First-principles data

In2CrTeO8 in Cmmm by PBEsol+DMFT → max. long-lived d moment (PM state) 2.032 μ_B, largest instantaneous d-shell moment m_inst 2.363 μ_B
hexagonal CrSi2 by PBEsol+DMFT → max. long-lived d moment (PM state) 0.039 μ_B, largest instantaneous d-shell moment m_inst 1.806 μ_B
V2TaMoS8 in #44 by PBEsol+DMFT → max. long-lived d moment (PM state) 0.524 μ_B, largest instantaneous d-shell moment m_inst 1.821 μ_B, effective mass enhancement 1.417
Hf3Mn2Fe in P4/mmm by PBEsol+DMFT → max. long-lived d moment (PM state) 0.610 μ_B, largest instantaneous d-shell moment m_inst 1.949 μ_B, effective mass enhancement 1.525
Fe2Si in #164 by PBEsol+DMFT → max. long-lived d moment (PM state) 2.296 μ_B, largest instantaneous d-shell moment m_inst 2.570 μ_B
CaRu2O6 in P-31m by PBEsol+DMFT → max. long-lived d moment (PM state) 0.882 μ_B, largest instantaneous d-shell moment m_inst 1.897 μ_B
Li2PbMnCl6 in #148 by PBEsol+DMFT → max. long-lived d moment (PM state) 4.867 μ_B, largest instantaneous d-shell moment m_inst 4.880 μ_B
Ti3MnFe2 in #123 by PBEsol+DMFT → max. long-lived d moment (PM state) 0.514 μ_B, largest instantaneous d-shell moment m_inst 1.962 μ_B